{"formula": "PbPd₂Ca₂", "sg": "Immm", "case": "NM calculation", "xc": "r2SCAN", "crystal density [g/cc]": 7.08, "cohesive energy Ec [eV per atom]": 3.75, "D(EF) [per eV per atom]": 0.455}
{"formula": "CdTl₂GeS₄", "sg": "I4̄2m", "xc": "r2SCAN+rVV10", "shear modulus μ [GPa]": 14, "Young modulus [GPa]": 38}
{"formula": "spinel V₂AlO₄", "sg": "Fd3̄m", "case": "(001) facet", "xc": "BEEF-vdW, on RPBE's structures", "E_ads of CO (BEEF-vdW) [eV]": -1.14}
{"formula": "NiMgTb", "sg": "Cmcm", "xc": "r2SCAN", "remark": "4f moments left out", "net magnetic moment μ [μB per atom]": 0.0}
{"formula": "Ga₃LaCaO₇", "sg": "Cmm2", "xc": "r2SCAN", "net magnetic moment μ [μB per atom]": 0.0}
{"formula": "ScBiS₃", "sg": "Pnma", "xc": "r2SCAN+rVV10", "remark": "no self-trapped carrier was found", "STH binding energy [eV]": 0.00}
{"formula": "In5P3Te3", "sg": "P2221", "xc": "r2SCAN+rVV10", "ΔHf [eV per atom]": -0.4}
{"formula": "low-pressure Mg₃BN₃", "xc": "DD-RSH-CAM", "calculated Eg^dir − Eg (DD-RSH-CAM) [eV]": 0.00}
{"formula": "InVRu₂", "sg": "Fm3̄m", "case": "(311) facet", "xc": "r2SCAN", "electron work function [eV]": 4.2}
{"formula": "CuAu-ordered Ga₂AsP", "sg": "P4̄m2", "xc": "r2SCAN", "optical dielectric constant calculated with r2SCAN": 10.33}
{"formula": "Ga₂Sr₃", "sg": "C2/c", "xc": "r2SCAN+rVV10", "crystal density [g/cc]": 4.18, "signed distance to the hull of all other phases (positive above) [meV per atom]": 20, "cohesive energy Ec [eV per atom]": 2.77, "D(EF) [per eV per atom]": 0.64}
{"formula": "AgCd2GaS4", "sg": "I-42m", "xc": "the study of doping limits (r2SCAN, against HSE06's band edges)", "n-type doping limit below the conduction band minimum [eV]": 0.206, "EF − EV at the p-type doping limit [eV]": 0.61}